crystal, method, remark, result
rhombohedral SrSn2As2(0001)/cubic BaZrO3(100), r²SCAN+rVV10, this method failed a lab check: work of separation, work of interfacial separation 0.396 J/m2
bilayer with LaOCl on top of MoO3, r²SCAN+rVV10 with HSE06 band edges, this method failed a lab check: barrier for holes, VBM of the bottom layer relative to the top layer -1.55 eV
"CsCl-type HoRh(100)/trigonal Ni2In3(01-11), fit 2", r²SCAN+rVV10, -, work of interfacial separation 3.19 J/m2; shortest interatomic distance across the interface 2.51 Å; junction contact potential 0.109 eV
half-Heusler YNiSb(110)/zircon-type HfSiO4(101) stack, r²SCAN+rVV10 with HSE06 band edges, -, VBM of the film relative to the substrate 4.51 eV; CBM of the film relative to the substrate -2.38 eV
orthorhombic ScSi(001)/cubic CdSe(110), r²SCAN+rVV10, this method failed a lab check: work of separation, work of interfacial separation 1.01 J/m2
body-centered cubic Na(100)/AlB2-type YbSi2(11-20), r²SCAN+rVV10, -, work of interfacial separation 0.894 J/m2; shortest interatomic distance across the interface 2.95 Å
P63/mmc InGaO3(11-20) on P4/nmm AgLaOS(001), r²SCAN+rVV10 with HSE06 band edges, -, VBM of the film relative to the substrate -1.23 eV; CBM of the film relative to the substrate -0.324 eV
Fm-3m ZrN(100) on Fm-3m SrTe(100), r²SCAN+rVV10, -, shortest interatomic distance across the interface 3.30 Å; potential step due to the interface dipole -0.253 eV